Simulation summary

r2SCAN gives Zn6Al10B (zinc aluminum boride) [No. 164] a volume of 14.8 A^3/atom.
r2SCAN predicts that Re3B4 (rhenium boride) [No. 63] has a shear modulus of 264 GPa and a Young's modulus (Y) of 634 GPa.
r2SCAN gives VMn3Co4 [Im-3m] an average vacancy-set energy of 2.08 eV.
r2SCAN gives SrMn3InAl7Te16 [No. 1] a volume of 33.6 A^3/atom.
r2SCAN gives intermetallic Pd3Zn10 [No. 121] a ΔE_f of -0.33 eV/atom.
r2SCAN predicts that the (01-12) TiMnCoNiSb2 surface [No. 160] has a specific surface energy of 1.57 J m⁻².
r2SCAN gives the (100) surface of Al3GeP2 [I-4m2] a specific surface energy of 0.93 J m⁻².
r2SCAN+D4 gives γ-PtBi2 a density ρ of 12.97 g/cc and a D(E_F) of 0.311 per eV per atom. In the lab, PtBi2 (pyrite, Pa-3) shows a density of 13.526 g/cm³ (298 K).
r2SCAN gives Hf2PN2 [No. 194] a magnetic moment per atom of 0.00 μB per atom.
r2SCAN gives the (10-13) surface of HfWN2 [P63/mmc] a specific surface energy of 1.43 J m⁻².
r2SCAN predicts that cubic antiperovskite Rb3AuO has a compression modulus of 18 GPa.
r2SCAN+rVV10 predicts that the (0001) COS surface [No. 160] has a specific surface energy of 0.17 J m⁻².
r2SCAN+rVV10 gives the (100) surface of Mg2InGaI6 [P21/m] a specific surface energy of 0.22 J m⁻².
r2SCAN predicts that the (100) surface of Pt3CuBe4 [Im-3m] has a work function Φ of 4.29 eV.
r2SCAN gives CsSc2PaS4 (cesium scandium protactinium sulfide) [No. 166] a shear modulus of 45 GPa and a Young's modulus (Y) of 113 GPa.
r2SCAN predicts that intermetallic YPt2Cu6Au4 [No. 71] has a density ρ of 13.96 g/cc, a ΔE vs. competing phases of 16 meV per atom, a cohesive energy (E_coh) of 4.35 eV/atom and a D(E_F) of 0.33 per eV per atom.